First-principles data

Compound & Space group & System & Theory & Resistivity ρ at 300 K [micro-ohm cm] \\
\hline
MgLaCuZn & F-43m & on the lattice of MgScCuZn & r2SCAN & 23 \\
TiZr$_{5}$N$_{6}$ & P4/mmm & - & PBEsol & 19 \\
ScZn$_{3}$ & P6$_{3}$/mmc & on the lattice of TiZn3 & r2SCAN & 17 \\
Ti$_{3}$TaAl$_{4}$ & C2 & - & r2SCAN & 117 \\
La2NiSi3 & Pmm2 & on the lattice of Sr2NiSi3 & r2SCAN & 69 \\
Ta$_{2}$NbCN$_{2}$ & Cm & - & r2SCAN & 26 \\
V$_{2}$AgCu & P4mm & - & PBEsol & 56 \\
ZrNi2Sn & P63/mmc & - & r2SCAN & 35 \\